CsKLi2ZrSe4 [P2]
functional: r2SCAN
shortest K–neighbor distance in the first coordination shell: 3.539 Å
largest K–ligand distance in the first coordination shell: 4.522 Å